Simulation summary

[PBEsol] Al3Co5FeSi3 (No. 44): net magnetic moment = 0.19 μB per atom